NaHfGa8 (C2/m) by PBEsol -> atomic volume 18.9 Å3/atom